Relaxed structures from a DFT study of Al on Ga's site near the interface of amorphous Al2O3 on amorphous InGaZnO4

They can include metastable forms and reference structures, such as a clean host or a free molecule. Learned potentials proposed many of the starting structures, and made any amorphous part.

A periodic cell (Al53Ga19In20O158Zn20, charge -1, net moment 1 μB), relaxed in HSE06:
270
Lattice="11 0 0 0 11 0 0 0 25.6374" pbc="T T T"
O 7.58 9.465 0.199
O 0.272 9.904 0.2
Ga 8.3 3.758 0.297
In 2.576 3.949 0.483
O 5.69 7.188 0.616
Zn 6.931 0.233 0.661
Zn 3.553 0.549 0.675
In 9.409 9.073 1.036
Ga 5.68 5.304 1.06
O 8.971 5.332 1.067
In 3.571 7.519 1.059
O 1.385 7.707 1.1
O 5.829 3.221 1.155
In 10.95 6.129 1.155
O 3.829 5.399 1.259
O 3.057 2.212 1.633
O 9.082 2.684 1.593
Zn 10.991 2.878 1.614
O 3.336 9.806 1.569
O 0.385 0.947 1.706
Zn 1.456 9.643 1.811
O 0.927 4.467 2.167
O 5.799 0.292 2.303
O 8.796 10.573 2.444
O 9.659 7.534 2.504
Ga 5.803 2.111 2.558
O 6.37 5.558 2.838
Zn 8.432 5.806 2.934
Ga 10.363 0.283 3.07
O 4.28 7.697 3.062
Ga 2.84 2.021 3.434
Zn 8.857 2.855 3.509
O 0.406 9.719 3.475
In 4.255 9.874 3.463
O 1.064 6.707 3.683
O 7.164 2.052 3.794
O 4.597 2.663 3.877
Ga 10.747 7.968 3.942
Zn 4.999 4.675 3.982
Ga 1.349 4.865 3.962
O 2.891 0.344 4.119
In 7.371 10.91 4.112
O 9.318 4.549 4.242
O 1.625 3.002 4.349
Zn 2.877 7.11 4.27
In 6.004 7.327 4.282
O 6.02 9.385 4.386
O 10.111 1.454 4.46
O 3.211 5.176 4.562
O 7.894 6.888 4.968
Zn 1.597 10.176 5.04
O 2.963 8.826 5.125
Ga 5.694 2.41 5.506
O 6.177 4.206 5.52
O 8.741 10.066 5.467
Zn 0.133 2.966 5.674
O 10.627 8.118 5.734
O 6.557 0.876 5.924
O 0.864 4.922 5.883
In 8.257 4.995 5.943
O 5.054 6.846 6.125
In 2.791 4.069 6.399
In 9.761 0.54 6.458
In 8.634 8.221 6.529
O 4.134 2.348 6.595
Zn 0.278 6.552 6.726
O 0.808 10.739 6.737
In 3.856 8.3 6.941
O 9.728 2.609 7.021
Zn 2.738 0.954 7.116
O 1.495 2.55 7.19
O 9.388 6.313 7.345
O 4.143 10.406 7.299
Zn 5.654 5.416 7.384
O 1.724 7.705 7.63
In 6.366 10.826 7.662
O 7.433 4.451 7.785
O 7.061 8.825 7.794
Ga 0.807 9.319 7.937
O 4.008 4.522 8.026
O 8.441 0.423 8.132
In 8.085 2.562 8.485
Ga 4.418 2.733 8.567
O 6.082 1.896 8.657
O 10.155 9.024 8.728
In 0.241 3.023 8.813
Zn 8.576 5.537 9.003
O 4.197 8.341 9.037
O 3.329 1.19 9.127
Ga 3.882 10.237 9.191
O 5.948 6.135 9.291
O 1.974 9.789 9.368
O 10.954 1.121 9.618
O 9.424 3.789 9.625
Zn 2.229 7.635 9.601
In 6.307 8.166 9.635
O 5.691 10.395 9.797
O 1.672 3.93 9.999
In 9.368 10.889 9.961
Zn 1.669 0.532 10.17
O 8.425 7.076 10.238
Al 9.993 7.942 10.171
Ga 4.699 5.317 10.348
O 4.519 3.456 10.383
O 0.435 6.991 10.439
Zn 6.144 1.239 10.556
O 8.094 1.465 10.598
O 3.211 6.452 10.766
Ga 2.859 3.054 11.18
O 9.774 9.323 11.312
In 1.21 5.381 11.577
O 2.186 1.452 11.746
In 9.19 2.84 11.684
Zn 7.571 6.269 11.935
O 3.382 9.373 11.883
O 5.445 5.946 12.02
Ga 4.23 7.532 11.989
O 5.896 8.499 11.975
O 10.938 3.729 12.171
O 5.275 1.222 12.256
O 8.13 4.511 12.405
Zn 5.011 10.337 12.411
O 2.832 4.294 12.509
O 10.156 1.159 12.846
Ga 0.981 1.309 13.115
Ga 9.799 8.903 13.106
O 8.299 7.732 13.228
Zn 4.359 4.913 13.422
Ga 2.29 9.122 13.363
O 3.282 7.356 13.532
O 0.559 8.274 13.465
Ga 5.945 2.047 13.713
O 0.607 5.6 13.669
O 7.792 2.198 13.841
Ga 6.689 8.428 13.768
Al 0.006 3.995 13.915
O 5.875 3.852 14.025
O 1.541 10.772 13.953
Al 7.768 4.062 14.069
O 6.261 10.18 14.09
O 1.029 2.639 14.36
O 9.49 9.919 14.587
Al 0.663 6.966 14.677
In 9.306 1.049 14.804
O 9.487 3.876 14.85
O 7.476 5.57 15.055
O 3.102 9.225 15.136
O 5.749 7.602 15.233
Al 3.659 7.503 15.34
O 5.326 1.447 15.394
O 4.142 5.694 15.365
O 10.211 7.224 15.623
Al 1.947 10.438 15.692
Al 6.197 10.926 15.683
Al 5.841 5.673 15.834
O 1.991 6.759 15.769
O 3.082 3.402 15.876
Al 9.832 8.963 16.048
Al 1.399 2.539 16.124
Al 2.499 5.053 16.137
Al 8.649 6.477 16.068
O 7.838 0.29 16.238
O 2.236 1.009 16.328
O 10.532 1.88 16.423
Al 4.603 2.749 16.437
O 0.712 4.27 16.396
O 8.197 8.233 16.375
O 0.455 9.665 16.397
Al 9.849 3.576 16.678
O 5.755 4.087 16.79
O 5.538 9.749 16.804
Al 6.513 8.208 16.934
O 8.081 2.792 17.231
O 8.927 5.13 17.21
O 3.974 7.674 17.302
O 6.656 6.382 17.369
Al 7.293 4.301 17.627
O 2.721 10.162 17.7
Al 7.911 1.144 17.783
Al 4.193 9.32 17.849
O 4.296 1.916 17.946
O 2.601 5.227 17.901
O 1.533 2.541 18.118
Al 0.974 9.575 18.108
Al 2.63 1.046 18.168
Al 2.755 6.893 18.352
O 10.287 3.483 18.529
Al 1.123 4.325 18.497
O 1.38 7.941 18.572
O 10.192 9.081 18.589
O 6.494 0.53 18.652
Al 10.895 1.793 18.716
O 6.739 8.487 18.715
O 9.335 0.806 18.763
O 0.095 5.749 18.849
O 0.861 0.19 18.866
Al 7.202 6.774 19.145
Al 9.456 5.036 19.217
O 7.459 4.726 19.334
O 8.934 6.82 19.344
Al 10.689 7.423 19.276
Al 5.119 1.492 19.482
O 4.555 9.345 19.63
Al 9.489 10.297 19.667
Al 6.385 9.959 19.792
O 3.344 0.863 19.899
O 3.47 6.763 19.964
O 1.837 4.272 20.304
O 5.951 6.38 20.349
O 0.439 1.896 20.496
O 5.984 2.791 20.453
O 7.996 10.169 20.506
Al 0.971 0.183 20.747
Al 4.856 7.76 20.747
Al 6.149 4.614 20.781
O 2.056 9.74 20.847
O 5.577 0.342 20.883
O 9.773 4.699 20.944
Al 2.939 5.465 21.025
O 0.113 7.451 20.997
Al 3.75 10.441 20.957
O 10.435 10.366 21.104
Al 1.305 3.031 21.445
O 6.212 8.776 21.448
O 4.363 4.558 21.611
Al 6.597 1.656 21.814
Al 0.071 5.765 21.807
Al 1.662 8.158 21.767
O 3.627 8.283 22
O 1.845 6.284 22.147
Al 7.593 9.618 22.133
O 8.257 2.342 22.24
O 7.181 4.85 22.295
Al 8.865 4.201 22.385
O 2.682 2.454 22.477
O 1.007 0.428 22.556
O 0.462 3.995 22.63
O 3.866 10.942 22.754
Al 4.136 3.361 22.898
Al 10.604 10.225 22.886
O 6.991 0.103 23
O 9.053 9.068 22.989
O 5.603 2.392 23.114
O 9.787 5.934 23.077
Al 2.469 0.861 23.305
O 0.753 8.827 23.264
O 5.032 6.453 23.558
Al 4.15 7.919 23.623
Al 6.573 5.758 23.699
Al 5.351 10.839 23.725
Al 9.282 7.453 23.753
Al 8.7 1.728 23.858
O 9.985 0.529 24.17
O 9.314 3.544 24.18
O 7.581 7.158 24.174
O 5.368 9.131 24.229
Al 0.099 3.931 24.316
O 4.051 3.472 24.662
O 2.832 8.047 24.749
O 2.151 0.548 24.963
Al 5.71 2.646 25.009
Al 1.041 8.38 24.999
O 6.685 4.61 25.085
O 5.196 0.814 25.208
O 7.501 1.963 25.162
O 0.993 5.13 25.212
O 10.263 7.655 25.216
Al 6.56 8.218 25.177
O 0.565 2.565 25.315
Al 0.437 0.738 25.481

A periodic cell (Al105Ga39In40O316Zn40), relaxed in HSE06:
540
Lattice="11 11 0 -11 11 0 0 0 25.6374" pbc="T T T"
O -3.422 9.461 0.216
O 7.577 9.461 0.217
O 0.262 9.903 0.227
O 0.263 20.903 0.228
Ga -2.696 3.75 0.303
Ga -2.696 14.752 0.303
In 2.585 3.946 0.488
In 2.585 14.95 0.486
O -5.301 7.194 0.64
O 5.699 7.192 0.64
Zn -4.092 11.223 0.648
Zn 6.909 11.224 0.647
Zn -7.456 11.542 0.667
Zn 3.541 11.544 0.663
In -1.594 9.067 1.046
In -1.594 20.068 1.046
O -2.018 5.323 1.077
In -0.044 6.127 1.147
In -7.423 7.518 1.062
In 3.577 7.516 1.057
O 1.389 7.705 1.109
Ga -5.314 16.307 1.067
O -2.02 16.324 1.081
Ga 5.687 16.31 1.066
In -0.047 17.128 1.146
O 1.389 18.705 1.11
O -5.161 14.218 1.17
O 5.839 14.219 1.169
O 3.834 5.396 1.277
O 3.836 16.397 1.279
O -1.92 2.681 1.613
Zn -0.01 2.88 1.616
O -7.661 9.805 1.581
O 3.339 9.806 1.576
O -7.942 13.205 1.637
O 3.058 13.207 1.633
O -1.917 13.679 1.609
Zn -0.007 13.879 1.615
O 0.387 0.95 1.723
O 0.389 11.949 1.722
Zn -9.539 9.636 1.82
Zn 1.461 9.637 1.817
O 0.921 4.466 2.183
O 0.922 15.468 2.181
O -5.192 11.281 2.316
O 5.812 11.281 2.318
O -1.341 7.525 2.517
O -2.19 10.552 2.484
O 8.809 10.553 2.485
O -1.337 18.528 2.517
Ga -5.184 13.101 2.564
Ga 5.816 13.102 2.564
O -4.62 5.564 2.855
Zn -2.559 5.792 2.931
O -4.623 16.561 2.855
Zn -2.557 16.794 2.938
O -6.708 7.698 3.072
O 4.293 7.697 3.066
Ga -0.625 11.28 3.085
Ga 10.374 11.281 3.087
Ga -8.149 13.012 3.436
Ga 2.851 13.014 3.433
Zn -2.144 2.851 3.523
O 0.416 9.712 3.488
In -6.729 9.872 3.463
In 4.273 9.872 3.456
Zn -2.143 13.848 3.517
O 0.416 20.715 3.491
O 1.071 6.704 3.704
O 1.074 17.708 3.705
O -3.83 13.038 3.812
O 7.167 13.042 3.815
Ga -0.249 7.963 3.947
O -6.393 13.655 3.881
O 4.608 13.656 3.88
Ga -0.245 18.966 3.947
Ga 1.357 4.861 3.967
Zn -5.995 15.664 3.985
Zn 5.004 15.666 3.979
Ga 1.36 15.864 3.964
In -3.613 10.899 4.132
In 7.384 10.901 4.13
O -8.095 11.338 4.13
O 2.908 11.339 4.122
O -1.701 4.545 4.263
Zn 2.887 7.106 4.263
In -4.988 7.325 4.291
In 6.013 7.323 4.281
O -1.695 15.539 4.262
Zn 2.891 18.107 4.273
O 1.645 2.996 4.365
O -4.97 9.381 4.399
O 6.028 9.381 4.402
O 1.647 13.998 4.362
O -0.884 1.444 4.487
O -0.88 12.445 4.484
O 3.218 5.17 4.566
O 3.219 16.17 4.563
O -3.111 6.901 5.013
Zn -9.388 10.169 5.043
Zn 1.615 10.168 5.033
O -3.108 17.891 4.995
O -8.028 8.82 5.136
O 2.976 8.819 5.126
O -2.249 10.069 5.508
O 8.741 10.063 5.508
Ga -5.297 13.394 5.508
Ga 5.706 13.398 5.509
O -4.82 15.193 5.528
O 6.173 15.201 5.529
Zn 0.138 2.944 5.681
O -0.374 8.104 5.739
Zn 0.133 13.955 5.672
O -0.376 19.108 5.74
O 0.862 4.903 5.888
O -4.433 11.864 5.938
O 6.585 11.876 5.947
O 0.864 15.907 5.883
In -2.756 5.007 5.957
In -2.754 15.996 5.954
O -5.951 6.836 6.125
O 5.064 6.833 6.123
In 2.793 4.035 6.38
In 2.793 15.031 6.375
In -1.225 11.537 6.492
In 9.765 11.529 6.493
In -2.344 8.228 6.573
O -6.859 13.324 6.59
O 4.143 13.319 6.588
In -2.353 19.214 6.559
Zn 0.282 6.538 6.72
O -10.193 10.722 6.733
O 0.827 10.732 6.725
Zn 0.282 17.539 6.717
In -7.14 8.289 6.947
In 3.875 8.292 6.932
O -1.261 2.587 7.043
O -1.267 13.6 7.035
Zn -8.248 11.937 7.123
Zn 2.747 11.937 7.114
O 1.5 2.527 7.193
O 1.496 13.533 7.189
O -6.85 10.391 7.301
O 4.161 10.388 7.293
Zn -5.366 5.394 7.384
O -1.606 6.305 7.369
Zn -5.356 16.401 7.395
O -1.607 17.3 7.351
O 1.734 7.694 7.613
O 1.724 18.691 7.624
In -4.625 10.818 7.675
In 6.38 10.814 7.672
O -3.563 4.428 7.788
O -3.937 8.814 7.809
O 7.062 8.806 7.803
O -3.562 15.444 7.793
Ga 0.825 9.309 7.926
Ga 0.805 20.302 7.933
O 3.998 4.5 8.005
O 3.99 15.493 8.005
O -2.556 11.425 8.154
O 8.448 11.407 8.167
In 8.094 13.55 8.514
In -2.909 13.564 8.514
Ga -6.579 13.723 8.563
Ga 4.416 13.717 8.568
O -0.861 9.059 8.655
O -4.912 12.893 8.656
O 6.087 12.892 8.666
O -0.851 20.008 8.703
In 0.249 3.006 8.82
In 0.244 14.021 8.811
Zn -2.435 5.506 9.014
O -6.8 8.329 9.036
O 4.207 8.323 9.024
Zn -2.419 16.529 9.017
O -7.656 12.169 9.122
O 3.342 12.161 9.11
Ga -7.108 10.22 9.194
Ga 3.894 10.217 9.186
O -5.092 6.112 9.272
O 5.942 6.116 9.293
O -9.022 9.768 9.353
O 1.984 9.769 9.353
O -0.023 12.094 9.549
O -0.025 1.081 9.561
O -1.556 3.783 9.638
Zn 2.259 7.59 9.578
In -4.703 8.137 9.642
In 6.308 8.144 9.646
O -1.557 14.795 9.635
Zn 2.209 18.612 9.602
O -5.292 10.384 9.784
O 5.711 10.378 9.779
O 1.665 3.897 10.02
In -1.624 10.928 9.99
In 9.377 10.916 10.01
O 1.645 14.931 10.013
Zn 1.682 11.516 10.144
O -2.672 7.053 10.223
Ga -1.013 7.906 10.153
Zn -9.319 11.508 10.155
O -2.597 18.089 10.223
Al -1.02 18.942 10.155
Ga 4.715 5.301 10.38
O 0.488 6.925 10.401
O -6.48 14.444 10.375
O 4.489 14.448 10.376
Ga 4.675 16.306 10.355
O 0.408 17.973 10.423
Zn -4.854 12.237 10.557
Zn 6.146 12.228 10.559
O -2.903 12.503 10.591
O 8.098 12.491 10.6
O 3.229 6.432 10.767
O 3.195 17.446 10.764
Ga 2.871 3.03 11.192
Ga 2.836 14.058 11.194
O -1.256 9.373 11.313
O -1.242 20.323 11.294
In 1.189 5.326 11.611
In 1.155 16.36 11.6
In -1.808 2.845 11.742
O -8.815 12.425 11.725
O 2.174 12.439 11.715
In -1.807 13.847 11.74
O -7.62 9.372 11.862
O 3.388 9.366 11.863
O -5.573 5.938 12.017
O 5.452 5.941 12.037
Zn -3.469 6.27 11.967
Ga -6.783 7.526 11.982
Ga 4.231 7.524 11.987
O -5.11 8.488 11.955
O 5.901 8.491 11.952
Zn -3.424 17.284 11.955
O -5.74 12.219 12.24
O 5.264 12.213 12.242
O -0.06 3.698 12.268
O -0.058 14.701 12.259
O -2.889 4.519 12.398
Zn -6.007 10.335 12.421
Zn 4.994 10.331 12.43
O -2.887 15.522 12.396
O 2.844 4.27 12.517
O 2.816 15.297 12.517
O -0.864 1.085 12.791
O -0.867 12.093 12.798
Ga 0.957 1.274 13.074
Ga -1.21 8.936 13.113
Ga 0.954 12.274 13.071
Ga -1.201 19.927 13.105
O -2.707 7.755 13.212
O -2.7 18.752 13.216
Ga 2.289 9.113 13.346
Zn 4.356 4.909 13.441
O 0.544 8.281 13.436
Ga -8.709 9.118 13.353
Zn 4.346 15.904 13.434
O 0.549 19.284 13.445
O 3.274 7.358 13.523
O 3.273 18.364 13.524
O 0.574 16.625 13.65
O 0.6 5.616 13.654
Ga -5.062 13.042 13.698
Ga 5.94 13.041 13.696
Ga -4.317 8.435 13.766
Ga 6.689 8.431 13.768
O -3.211 13.188 13.78
O 7.791 13.187 13.784
O -9.457 10.757 13.935
O 1.545 10.755 13.926
O -5.125 14.843 14.028
O 5.871 14.843 14.019
Al 0.06 15.002 14.045
Al 0.06 4.002 14.054
Al -3.244 4.061 14.062
O -4.757 10.184 14.08
O 6.247 10.179 14.081
Al -3.243 15.062 14.061
O 1.018 2.547 14.345
O 1.021 13.549 14.341
O -1.513 9.937 14.602
O 9.486 9.934 14.589
Al 0.652 6.983 14.663
Al 0.65 17.984 14.667
O -1.554 3.824 14.846
In -1.695 12.069 14.792
In 9.309 12.064 14.79
O -1.552 14.819 14.844
O -3.527 5.579 15.043
O -3.523 16.578 15.046
O -7.888 9.231 15.128
O 3.112 9.23 15.121
O -5.253 7.606 15.227
O 5.748 7.604 15.226
Al -7.35 7.507 15.336
Al 3.651 7.507 15.336
O 4.134 5.699 15.359
O -5.68 12.452 15.38
O 5.324 12.45 15.379
O 4.134 16.699 15.355
O -0.797 7.237 15.614
O -0.797 18.239 15.62
Al -9.049 10.44 15.677
Al 1.952 10.44 15.669
Al -4.815 10.931 15.678
Al 6.189 10.93 15.678
Al -5.165 5.684 15.828
O 1.981 6.776 15.755
Al -5.162 16.683 15.828
O 1.982 17.772 15.754
O 3.08 3.409 15.854
O 3.083 14.407 15.852
Al 1.411 2.532 16.095
O 0.675 4.272 16.125
Al 2.459 5.053 16.102
Al -2.36 6.492 16.063
Al -1.167 8.973 16.06
Al 1.413 13.532 16.092
O 0.677 15.272 16.125
Al 2.461 16.052 16.102
Al -2.36 17.493 16.067
Al -1.169 19.976 16.051
O -3.176 11.318 16.222
O 7.829 11.315 16.223
O -8.755 12.006 16.325
O 2.246 12.004 16.32
O -2.807 8.247 16.373
O 8.192 8.251 16.37
O 0.467 9.665 16.382
Al -6.397 13.762 16.423
Al 4.604 13.76 16.421
O 0.461 20.67 16.386
O -0.469 1.878 16.453
O -0.465 12.878 16.455
Al -1.168 3.578 16.665
Al -1.164 14.58 16.663
O -5.466 9.751 16.801
O 5.536 9.751 16.8
O -5.244 15.099 16.784
O 5.756 15.098 16.78
Al -4.487 8.216 16.933
Al 6.513 8.216 16.933
O -2.067 5.143 17.202
O -2.915 13.808 17.244
O 8.083 13.808 17.244
O -2.064 16.143 17.203
O -7.035 7.665 17.299
O 3.966 7.667 17.299
O -4.339 6.388 17.364
O -4.335 17.389 17.363
Al -3.71 4.32 17.623
Al -3.707 15.32 17.623
O -8.275 10.164 17.699
O 2.728 10.165 17.698
Al -6.811 9.313 17.846
Al 4.192 9.314 17.847
Al -3.097 12.155 17.776
Al 7.905 12.154 17.776
O 2.527 5.219 17.871
O -6.702 12.933 17.936
O 4.3 12.932 17.934
O 2.529 16.217 17.871
O 1.537 2.582 18.074
Al 0.984 9.584 18.092
O 1.54 13.58 18.071
Al 0.979 20.584 18.096
Al -8.366 12.058 18.154
Al 2.636 12.057 18.151
Al 2.736 6.883 18.339
Al 2.735 17.882 18.339
O -0.68 3.514 18.502
O -0.677 14.514 18.501
Al 1.147 4.313 18.628
O 1.376 7.95 18.573
O -0.808 9.094 18.571
O -4.51 11.538 18.649
O 6.492 11.537 18.649
Al -0.109 12.794 18.647
Al 1.149 15.311 18.628
O 1.376 18.95 18.572
O -0.806 20.096 18.582
Al -0.11 1.796 18.654
O -4.27 8.491 18.716
O 6.731 8.491 18.716
O -10.13 11.209 18.841
O 0.87 11.207 18.837
O -1.671 11.814 18.752
O 9.329 11.816 18.755
O 0.114 5.752 18.893
O 0.117 16.752 18.897
Al -3.797 6.781 19.146
Al -3.795 17.781 19.146
Al -1.543 5.051 19.212
Al -1.541 16.05 19.211
O -3.536 4.743 19.332
O -2.06 6.834 19.331
Al -0.307 7.44 19.28
O -3.535 15.743 19.332
O -2.059 17.833 19.33
Al -0.306 18.44 19.282
Al -5.88 12.51 19.474
Al 5.121 12.509 19.473
O -6.452 9.351 19.631
O 4.55 9.351 19.631
Al -1.517 10.306 19.654
Al 9.483 10.308 19.66
Al -4.621 9.968 19.789
Al 6.38 9.968 19.79
O 3.467 6.744 19.948
O -7.659 11.887 19.89
O 3.342 11.887 19.888
O 3.466 17.744 19.948
O 1.872 4.253 20.343
O 1.873 15.251 20.342
O -5.047 6.389 20.354
O 5.954 6.389 20.353
O 0.449 1.919 20.456
O -3.007 10.171 20.501
O 7.993 10.173 20.503
O 0.45 12.918 20.451
O -5.014 13.805 20.456
O 5.986 13.805 20.456
Al -6.152 7.768 20.736
Al 4.849 7.768 20.736
Al -10.031 11.203 20.726
Al 0.969 11.202 20.722
Al -4.845 15.625 20.788
Al 6.154 15.625 20.788
O -1.231 4.708 20.941
O -8.941 9.761 20.853
O 2.061 9.761 20.852
Al -7.249 10.469 20.944
Al 3.752 10.469 20.942
O -5.429 11.356 20.88
O 5.571 11.356 20.88
O -1.231 15.708 20.942
O 0.104 7.476 21.006
O 0.104 18.476 21.008
Al 2.95 5.479 21.054
O -0.562 10.378 21.087
Al 2.95 16.478 21.053
O -0.563 21.382 21.093
Al 1.301 3.009 21.472
O -4.801 8.788 21.451
O 6.2 8.787 21.452
Al 1.3 14.007 21.47
O 4.374 4.573 21.638
O 4.374 15.573 21.637
Al 0.058 5.78 21.804
Al 1.66 8.173 21.769
Al -4.402 12.665 21.813
Al 6.598 12.665 21.813
Al 0.058 16.78 21.805
Al 1.66 19.173 21.77
O -7.385 8.251 22.001
O 3.616 8.251 22
O 1.827 6.286 22.149
Al -3.41 9.621 22.127
Al 7.591 9.621 22.129
O 1.827 17.285 22.149
O -2.739 13.347 22.247
O 8.261 13.347 22.247
O -3.814 4.854 22.304
O -3.814 15.854 22.304
Al -2.128 4.202 22.389
Al -2.128 15.201 22.389
O -10.005 11.468 22.538
O 0.993 11.469 22.534
O -8.313 13.457 22.501
O 2.687 13.456 22.499
O 0.44 3.982 22.633
O 0.439 14.98 22.632
O -7.138 10.937 22.751
O 3.861 10.937 22.75
Al -0.397 10.24 22.87
Al -6.857 14.364 22.911
Al 4.143 14.363 22.91
Al -0.396 21.241 22.873
O -1.946 9.075 22.983
O 9.054 9.075 22.985
O -4.008 11.107 22.999
O 6.992 11.107 23
O -1.214 5.938 23.082
O -5.393 13.391 23.124
O 5.607 13.391 23.124
O -1.214 16.937 23.082
O 0.76 8.856 23.27
Al -8.536 11.854 23.304
Al 2.462 11.853 23.301
O 0.76 19.855 23.272
O -5.963 6.457 23.601
O 5.037 6.458 23.601
Al -6.852 7.92 23.626
Al 4.149 7.92 23.625
Al -4.42 5.759 23.709
Al -5.651 10.84 23.718
Al 5.349 10.84 23.718
Al -4.42 16.759 23.71
Al -1.718 7.461 23.752
Al -1.717 18.461 23.753
Al -2.303 12.724 23.863
Al 8.698 12.724 23.862
O -1.688 3.542 24.197
O -3.415 7.161 24.184
O -5.634 9.135 24.235
O 5.366 9.135 24.236
O -1.014 11.528 24.176
O 9.987 11.528 24.178
O -1.688 14.542 24.198
O -3.415 18.161 24.185
Al 0.099 3.922 24.323
Al 0.099 14.921 24.322
O -6.939 14.473 24.677
O 4.061 14.474 24.676
O 2.831 8.053 24.756
O 2.832 19.053 24.758
Al 1.041 8.392 25.003
O -8.861 11.529 24.961
O 2.137 11.527 24.958
Al -5.286 13.644 25.017
Al 5.714 13.645 25.017
Al 1.042 19.392 25.004
O -4.307 4.613 25.102
O -4.308 15.612 25.103
O 1 5.118 25.219
O -0.733 7.657 25.219
Al -4.444 8.217 25.18
Al 6.556 8.216 25.18
O -5.809 11.81 25.211
O 5.192 11.81 25.212
O -3.5 12.957 25.173
O 7.501 12.957 25.173
O 0.999 16.119 25.218
O -0.733 18.657 25.22
O 0.567 2.559 25.329
O 0.568 13.559 25.328
Al 0.43 0.734 25.491
Al 0.429 11.734 25.489
